crystal, space group, system, method, density of states within about 0.4 eV of the Fermi level [states/eV per atom]
ZrTa3Ir4Si4, Pm, "neutral Ta vacancy (next to 6 Ir, 5 Si, 2 Ta and 2 Zr), 24-atom cell", DFT-r2SCAN, 0.474